Calculations on the aqueous conversion of [TiO(C2H3O2)(H2O)4]⁺ (distorted pentagonal bipyramidal, singlet, ligand bound by 2 carboxyl O) to [Ti(C2H3O2)(OH)2(H2O)2]⁺ (octahedral, singlet, ligand bound by 2 carboxyl O) (balanced by liquid water; ligand, in any protonation state: acetate) with PBE0-D3(BJ)/SMD//B3LYP-D4 with no outer waters (remark: not checked against measurements) yield a ΔG° at 25 °C of -6.3 kJ/mol.